Simulation summary

compound	symmetry	system	theory	remark	result
Sc3Co2Ga	P4/mmm, tetragonal	neutral scandium antisite on the gallium site, 24-atom cell	HSEsol	-	electronic density of states near the Fermi level (within about 0.4 eV) 0.368 states/eV per atom; spin polarization P close to the Fermi level 40.91 %; maximum site-projected spin moment 1.479 μB
IrPt3Ni3	R-3, rhombohedral	-	HISS	-	electronic density of states near the Fermi level (within about 0.4 eV) 0.343 states/eV per atom; spin polarization P close to the Fermi level -31.79 %; maximum site-projected spin moment 1.264 μB
AuAl	I4/mcm	-	r2SCAN+SOC	-	electronic density of states near the Fermi level (within about 0.2 eV) 0.263 states/eV per atom
VNiGa2	P4/mmm, tetragonal	-	HSE06	-	theoretical Eg 0.0 eV
BaAuZn2Ga	I4mm	neutral Ga interstitial, 25-atom cell	rev-vdW-DF2	-	electronic density of states near the Fermi level (within about 0.4 eV) 0.430 states/eV per atom
(110)-oriented ZrCu2Ga surface	Fm-3m, cubic	6.5 Å film	HSE06	-	workfunction 4.4 eV
CaPtGeSi2	I4mm	Pb substituting for Ge, 1 in 9	PET-OMAD-S (machine-learned potential)	-	energy of substitution 1.3 eV
Ir2CoAl	P3m1, trigonal	-	HSE06	doubtful: the cells may be in different spin or electronic states, so their differences needn't come from the stated change	net magnetization 0.3 μB/atom
(110)-oriented NiCuAl2 surface	Fm-3m, cubic	8.2 Å film	r²SCAN	-	workfunction 4.8 eV
Ag2Cr2SiS6	C2/m, monoclinic	phosphorus replacing sulfur (3-fold site), 1 in 18	GGA-PBEsol	not the ground state	theoretical energy of the lowest unoccupied state relative to the highest occupied state 0.034 eV
SrYLuF8	C2, monoclinic	-	r²SCAN	-	median energy of optical excitations 13.23 eV; alloy formation enthalpy from the C2/m parent compounds SrY2F8 and SrLu2F8 0.453 meV per atom
CoTeMoO6	P21212, orthorhombic	2D slab, 2 layers	r²SCAN	not the ground state	electron effective mass 1.97 m₀
(010)-oriented W2B3 surface	Imm2, orthorhombic	12.3 Å film	HSE06	doubtful: it includes the strain energy of another functional's geometry	γ_surf 3.8 J m-2
(100)-oriented Ca2ZrO4 surface	Pbam, orthorhombic	8.5 Å film	rigid-ion Morse (force field)	-	γ_surf 1.6 J m-2
As4SO3	P1, triclinic	-	HSE06+D3(BJ)	doubtful: the cell and its end members may not have kept one structure	alloy formation enthalpy from the C2/m parent compounds AsS and AsO 35.41 meV per atom
CdAt3	C2, monoclinic	neutral astatine vacancy (site 2 of 4), 32-atom cell	r²SCAN	-	mean outward relaxation of the nearest neighbours around the defect -0.368 angstrom; maximum host-atom displacement 0.554 angstrom
Nb3S4	P63/m	O substituting for S (6-fold site), 1 in 16	PBEsol+DMFT	-	largest screened d-shell local moment in the paramagnetic phase 0.156 μB; maximum equal-time d-shell moment 1.664 μB
(110)-oriented Au2GaSb surface	I-42d, tetragonal	11.2 Å film	HSE06	-	theoretical Eg 0.0 eV
Rb3BiF6	R3, rhombohedral	neutral fluorine vacancy (site 2 of 2), 30-atom cell, from the pure elements	r2SCAN+rVV10	-	defect formation enthalpy ΔHf 5.2 eV
YZrN2	P4/mmm, tetragonal	titanium replacing yttrium, 1 in 8	r2SCAN+SOC	-	electronic density of states near the Fermi level (within about 0.4 eV) 0.256 states/eV per atom
TaMoB	Cmcm	(001) surface, 7.9 Å film	rev-vdW-DF2	-	workfunction 4.1 eV
(101)-oriented lithium oxide surface	P42/mnm, tetragonal	10.0 Å film	HSE06	-	nearest-neighbor distance averaged over all atoms 1.849 angstrom; film thickness (nucleus to nucleus) 8.664 angstrom; minimum nearest-neighbour distance 1.777 angstrom
HfSnPtS6	P3m1, trigonal	neutral hafnium antisite on the tin site, 36-atom cell, from the pure elements	LDA	doubtful: it includes the strain energy of another functional's geometry	defect formation enthalpy ΔHf -3.1 eV
TiSn3S7Te	P3m1, trigonal	chlorine replacing sulfur (site 2 of 7), 1 in 21	GGA-PBEsol	-	electronic density of states near the Fermi level (within about 0.4 eV) 0.386 states/eV per atom
TaAgS2	P63/mmc	(10-10) surface, 11.4 Å film	GGA-PBEsol	-	workfunction 4.4 eV
Nb3AsTe3	P63/m	Sn substituting for As, 1 in 6	r2SCAN+SOC	-	electronic density of states near the Fermi level (within about 0.4 eV) 0.417 states/eV per atom
Y5SnS4	I4/m, tetragonal	selenium replacing sulfur, 1 in 12	GGA-PBEsol	-	energy of substitution 0.5 eV
NaBa3RuO6	R-3c	-	HSE06	not the ground state	theoretical widest band gap in the vicinity of the Fermi level 2.490 eV; theoretical energy of the lowest unoccupied state relative to the highest occupied state 2.490 eV; maximum site-projected spin moment 1.853 μB
ordered Cd0.8Hg0.2S0.2Te0.8	R3m, rhombohedral	-	HISS	-	theoretical widest band gap in the vicinity of the Fermi level 1.064 eV; theoretical energy of the lowest unoccupied state relative to the highest occupied state 1.064 eV
ordered Sc0.625In0.375N	Pmmm, orthorhombic	neutral scandium vacancy (site 1 of 2), 32-atom cell	HSE06	-	theoretical widest band gap in the vicinity of the Fermi level 1.786 eV; theoretical energy of the lowest unoccupied state relative to the highest occupied state 0.000 eV
Sb6S2Se2Te5	C2/m, monoclinic	-	rVV10	-	ΔEf -0.2 eV per atom
(11-20)-oriented YAgAl surface	P-6m2, hexagonal	11.4 Å film	HSE06	doubtful: it includes the strain energy of another functional's geometry	γ_surf 1.3 J m-2